| crystal | space group | case | method | remark | result |
|---|---|---|---|---|---|
| pristine amorphous InGaZnO4 | - | band of the antisymmetric deformation of CH3 bonded to Al (2 modes per cell) at the reacting site after the step AlMe2* → AlMe* + Me* (earlier: AlMe3 monomer dissociates at its bond to Me), simulation cell of 1.2 nm² | rev-vdW-DF2 | such values missed their lab check in r2SCAN+rVV10; one small patch, and a learned potential made the glass; the product may have lower forms | intensity-weighted band centre (harmonic) 1401 cm-1 |
| Ge(100)-p(2×2) (clean, buckled dimers) | - | band of the symmetric C-H stretch of CH2 bonded to C and N (the lower in wavenumber of 2 such; one mode per cell) at the reacting site after the step Hf(NEtMe)4 → Hf(NEtMe)3* + NEtMe*, simulation cell of 1.3 nm² | rev-vdW-DF2 | the product may have lower forms | vibrational frequency in the harmonic approximation 2839 cm-1 |
| α-quartz germania | P3_121 | complex of H at an interstitial site and the Ge vacancy, charge -3, C1 symmetry, local vibrational mode: the highest of 3, mainly a stretch of O-H | r²SCAN | rough, as the stretch pulls hard on its neighbours | vibrational frequency in the harmonic approximation 2237 cm-1; harmonic mode frequency ω (72-site supercell, Brillouin zone sampled at one point) 2212 cm-1; wavenumber ν̃ in the harmonic approximation for ²H on the defect's H site 1658 cm-1; ¹⁸O-labelled mode wavenumber in the harmonic approximation (label replacing one ¹⁶O at 1.05 Å from the H of the defect) 2226 cm-1 |
| HZO (HfZrO4) | Pc | complex of a C-on-O substitution and an Al-on-Zr substitution, polar orthorhombic phase, Hf and Zr in alternate (001) planes, charge +3, at a 3-fold site of O, C1 symmetry, local vibrational mode: the highest of 3 | r²SCAN | its lab check passed, but had no case like this | vibrational frequency in the harmonic approximation 1360 cm-1; harmonic frequency with ¹³C substituted for ¹²C at the defect C atom 1328 cm-1; ¹⁸O-labelled mode wavenumber in the harmonic approximation (label replacing one ¹⁶O at 1.29 Å from the C of the defect) 1340 cm-1 |